r2SCAN+rVV10 run on a-TiO₂ (4.1 OH/nm²), tricarbonyl(trimethylenemethane)ruthenium adsorbed on a full inhibitor layer of bis(dimethylamino)dimethylsilane (bound by SiMe2(NMe2)2 + H* → SiC4H12N* + C2H7N; 2.0 per nm²), less one molecule per cell,, 1.46 nm² cell (remark: one patch of a glass that a learned potential made) finished: shortest adsorbate–surface O–Ti distance (O of the adsorbate, Ti of the surface) = 3.32 angstrom, z(Ru, precursor) − z(top heavy atom, undisturbed layer) = -0.3 angstrom, total Bader charge of the adsorbed molecule = -0.01 e
PBEsol on HSE06 geometries run on diamond cubic elemental silicon (space group Fd3̄m, cubic), complex formed by hydrogen in an interstitial position and a germanium substitutional, charge 0, spin 1/2, about C3v symmetry (remark: this charge is never the stable one; probably depends on the cell's size) finished: integrated spin density summed over all Ge sites = 0.12 electrons, integrated spin density summed over all H sites = 0.05 electrons, integrated spin density summed over all Si sites = 0.84 electrons
ωB97M-V//PBE0-D3(BJ) run on gas-phase reaction PtHMe(cod) → Pt(cod) + CH4, cod: 1,5-cyclooctadiene (remark: not checked against measurements) finished: reaction enthalpy change, ΔH_rxn (298 K) = 168.1 kJ/mol, ΔGr at 298 K and 1 bar = 123 kJ/mol, ΔGr at 500 K and 1 bar = 94 kJ/mol, ΔGr at 700 K and 1 bar = 66 kJ/mol
LAK on r2SCAN geometries run on a-In–Ga–Zn–O with cation ratio In:Ga:Zn = 5:1:6, In atom (bonded to 6 O; 2.73 Å from the defect) at interstitial H (charge +1; as a hydroxyl; nearest metals Zn at 2.6 Å, In at 2.7 Å, In at 2.7 Å, In at 2.9 Å and Zn at 2.9 Å) (remark: such values missed their lab check, which had only other elements; a learned potential made the glass) finished: indium-115 quadrupolar coupling C_Q = -190 MHz
r2SCAN-D4/SMD//B3LYP-D4 run on aqueous cleavage of the Si-O bond of Si(C(CH3)3)(OH)2-OSiH3 (a cluster model of a low-k film or a silane's monolayer) by OH⁻, 3 further explicit waters, etchant at 1 mol/L, associative path (remark: this method missed its lab check) finished: G_rel of the reactant complex (RC) at 25 °C, with the infinitely separated reactants set to zero = -18.2 kJ/mol, activation free energy from the separated reactants to the first transition state (Si–O bond formation) at 25 °C = 57.8 kJ/mol, Gibbs free energy of the intermediate (adduct) relative to the separated reactants at 25 °C = 38.6 kJ/mol, ΔG_TS2 relative to the free reactants (Si-O breaking, T = 25 °C) = 50.0 kJ/mol, ΔG of the product complex vs. separated reactants (25 °C) = -17.6 kJ/mol
r2SCAN+rVV10//rev-vdW-DF2 run on solid Y(diglyme)(hfac)3, molecular crystal, space group Pna21, 4 formula units per primitive cell, hypothetical packing copied from the Tb analogue (remark: the same calculation in rev-vdW-DF2 missed its lab check on differences between like compounds) finished: energy of sublimation in the static-lattice approximation = 173.9 kJ/mol, ΔH_sub(298 K) estimated as ΔE_static − 2RT = 168.9 kJ/mol
r2SCAN+rVV10 run on a-SiO₂ (4.1 OH/nm²), reaction O-H* + Ru(EtCp)2 → O-Ru(EtCp)* + EtCpH (Ru(EtCp)2 = bis(ethylcyclopentadienyl)ruthenium) at a full inhibitor layer of hexamethyldisilazane (bound by SiMe3(NHSiMe3) + H* → SiC3H9* + SiC3H11N; 2.8 per nm²), less one molecule per cell,, 1.45 nm² cell (remark: one patch of a glass that a learned potential made; the slab has a lower form) finished: Bader partial charge on the reacting O atom in the transition-state structure = -1.44 e, Bader partial charge on the reacting H atom in the transition-state structure = 0.43 e, Bader partial charge on the reacting Ru atom in the transition-state structure = 0.81 e, Bader partial charge on the reacting C atom in the transition-state structure = -0.18 e
r²SCAN run on Cu (space group Fm-3m), Nb on Cu's site at the intrinsic stacking fault on (111) (remark: not checked against measurements) finished: ΔE_seg (site adjacent to the fault plane, nearest position, negative = segregation favored) = 0.027 eV, E_seg at the most stable site near the fault, negative for binding = -0.022 eV
PBEsol run on perovskite-phase SrTiO₃ with 1 yttrium and 1 tantalum co-substituted for titanium in every 8 formula units, lowest arrangement found, stress-free, space group P1, pseudocubic axes a ≤ b ≤ c, single domain at 0 K and fixed strain (remark: the same calculation in r2SCAN+rVV10 missed its lab check; seems to include a switch that may be irreversible; the cell is polar, so this may be a frozen ferroelectric's response; omits the quantum motion that keeps real SrTiO3 non-polar) finished: dielectric constant along b between fields of ±1 MV/cm = 235, b-axis induced polarization at E = 1 MV/cm (stiffer bias polarity) = 4.81 μC/cm2, ESD at 1 MV/cm along b (stiffer bias polarity) = 2.24 J/cm³, field-induced polarization at 1 MV/cm along b in the softer sense = 36.66 μC/cm2, Wst (1 MV/cm, E ∥ b, softer sense) = 2.26 J/cm³
a collision-limit estimate on r2SCAN-D4//PBE0-D3(BJ) run on the gas-phase reaction InH2(nPr) → InH2 + nPr (remark: not checked against measurements) finished: common logarithm of an upper bound on the high-pressure-limit rate constant in s⁻¹ at 200 °C = -6.2, common logarithm of an upper bound on the high-pressure-limit rate constant in s⁻¹ at 300 °C = -1.9, common logarithm of an upper bound on the high-pressure-limit rate constant in s⁻¹ at 400 °C = 1.1
ωB97M-V//ωB97X-D3(BJ) run on gas-phase dissociation ZrMe(OMe)⁺ → Zr(OMe) + CH3⁺ (remark: not checked against measurements) finished: E_diss at 0 K = 6.65 eV
RPBE on rescaled r2SCAN geometries run on TiN (titanium(III) nitride) (space group Fm3̄m, cubic), free-standing 2.33 nm thick (100) film, 11 atomic layers, 300 K, current along [011] (remark: not checked against measurements) finished: ballistic conductance per width G/W at -0.2 eV relative to the Fermi level = 33.3 G₀/nm, ballistic conductance per width G/W at -0.1 eV relative to the Fermi level = 34.9 G₀/nm, ballistic conductance per width G/W at +0.1 eV relative to the Fermi level = 36.6 G₀/nm, ballistic conductance per width G/W at +0.2 eV relative to the Fermi level = 38.2 G₀/nm
r2SCAN+rVV10 run on Co(0001) (clean surface), inhibitor layer of butanal (bound by butanal → C4H7O* + ½ H2), 1.47 nm² cell, 0.7 molecules per nm² finished: van der Waals surface coverage = 0.19, largest opening diameter = 8.9 angstrom, ⟨z_top⟩ of the adsorbed molecules relative to the surface = 5.3 angstrom
r²SCAN run on WSi2 (space group I4/mmm) finished: ΔEf = -0.30 eV atom⁻¹ [experiment: formation enthalpy -22.168 kcal/mol (298 K)]
HISS run on one extra H2O molecule (intact or dissociated into two OH groups) in amorphous In-Ga-Zn-O (In:Ga:Zn = 1:1:4), at a site beside a void where it rests at charge 0 as two hydroxyls, with O bonded to Ga at 1.88 Å, Zn at 2.04 Å, Zn at 2.30 Å, and O bonded to Zn at 1.93 Å, Zn at 1.99 Å (remark: a learned potential made the glass; not checked against measurements, and a related check on crystals missed; one site in one model) finished: reaction energy for dissociation of the molecule into two hydroxyls = -0.15 eV
r²SCAN run on PtAl (space group P213), free-standing 0.98 nm thick (100) film, 8 atomic layers, both faces Al/Pt-terminated and cut 0.92 Å above the next Al/Pt layer, 300 K, current along the less conductive in-plane <100> axis, by projection on atomic spheres finished: G_layer/G_total (ballistic, layer 7 from the top, Al/Pt) = 14.5 %, G_layer/G_total (ballistic, layer 8 from the top, Al/Pt) = 14.7 %